HSEsol run on Au2Cu (space group P4/nmm) finished: density of states within about 0.2 eV of the Fermi level = 0.236 states/eV per atom